Calculated properties

Calculations on Al6AgAu (P4/mmm) with EAM (force field) yield an energy of mixing from Al3Ag and Al3Au in the Pm-3m structure of -2.598 meV/atom.